Simulation summary

With SevenNet-0 (machine-learned potential), we obtain for Si₄As₃NO₂ (P1) a Hill shear modulus of 17.91 GPa, a Young's modulus (Voigt–Reuss–Hill average) of 46.77 GPa, a maximum phonon frequency at Γ (simulation cell) of 717.1 cm-1, a ν_VRH of 0.306, a longitudinal sound velocity vl (polycrystalline) of 4.286 km s⁻¹ and a transverse wave speed cT in a polycrystalline solid of 2.267 km s⁻¹.